{"formula": "MoAgNi2", "sg": "I-4m2", "xc": "MACE-MPA-0 (machine-learned potential)", "volume per atom [A^3/atom]": 13.7}
{"formula": "CsNdS2", "sg": "P63/mmc", "case": "-3% biaxial strain in the (0001) plane", "xc": "DFT (r2SCAN)", "volume per atom [A^3/atom]": 29.9}
{"formula": "Pt3S5O", "sg": "R3", "xc": "HSE06+D3(BJ)", "volume per atom [A^3/atom]": 16.2}
{"formula": "ramsdellite titanium(IV) oxide", "case": "under 5 GPa pressure", "xc": "hybrid DFT (HSE06)", "computed minimum direct energy gap [eV]": 4.383, "experiment": "TiO2 (anatase, I41/amd) at ambient pressure: smallest direct gap 3.5 eV"}
{"formula": "Ti2Ag2InGa", "sg": "P-6m2", "xc": "PET-OMAD-S (machine-learned potential)", "wavenumber of the lowest-lying optical phonon at the Brillouin zone centre (negative if imaginary) [cm^-1]": 33.36}
{"formula": "strontium metatantalate (SrTa2O6)", "sg": "P-31m", "case": "with the lattice vectors of BaTa2O6", "xc": "N12-SX", "computed Eg [eV]": 6.13, "experiment": "unstrained SrTa2O6 (phase not stated): band gap 4.4 eV (powder)"}
{"formula": "SrPd2As2", "sg": "I4/mmm", "xc": "OFR2", "density of states within about 0.2 eV of the Fermi energy [states/eV per atom]": 0.392}
{"formula": "Y3ZrN4", "sg": "Cmmm", "xc": "DFT (PBEsol)", "volume per atom [A^3/atom]": 13.5}
{"formula": "Ag2PtF6", "sg": "R-3", "xc": "SG4", "remark": "doubtful", "hole conductivity effective mass (directional harmonic mean) [m_e]": 4.591}
{"formula": "PbZnSe2", "sg": "Cm", "xc": "DFT (r2SCAN)", "remark": "without LO-TO splitting", "highest-frequency Γ mode without LO–TO splitting [cm^-1]": 221}
{"formula": "SbNTe", "sg": "P21/c", "case": "+3% biaxial strain in the (001) plane, other dimensions held", "xc": "HSE06+D3(BJ)", "remark": "doubtful: the cell isn't fully relaxed", "computed minimum direct energy gap [eV]": 1.404, "average in-plane stress (tensile positive) [GPa]": 0.442}
{"formula": "AuGaSe2", "sg": "P-4m2", "case": "on the lattice of AgGaSe2", "xc": "DFT (PBEsol)", "wavenumber of the lowest-lying optical phonon at the Brillouin zone centre (negative if imaginary) [cm^-1]": -30.00}
{"formula": "Rb3RhH6", "sg": "Fm-3m", "case": "ε = -2.4% along [110], all other strain components zero", "xc": "PBEsol+DMFT", "maximum long-time d-shell magnetic moment in the paramagnetic phase [μ_B]": 0.000, "highest instantaneous on-site magnetic moment of the d electrons [μ_B]": 1.054}
{"formula": "MoNi2Ga", "sg": "P4/mmm", "xc": "hybrid DFT (HSE06)", "computed Eg [eV]": 0.00}
{"formula": "VPt4", "sg": "I4/m", "xc": "r2SCAN+SOC", "density of states within about 0.2 eV of the Fermi energy [states/eV per atom]": 1.052}
{"formula": "Hf2GaSb3", "sg": "P-4m2", "case": "on the lattice of Hf2SnSb3", "xc": "r2SCAN+SOC", "density of states within about 0.2 eV of the Fermi energy [states/eV per atom]": 0.405}